{"compound": "HfSnS3O", "space_group": "Cm", "method": "r2SCAN", "shortest Hf nearest-neighbour distance [Å]": 1.909, "distance from Hf to its farthest first-shell neighbor [Å]": 2.217}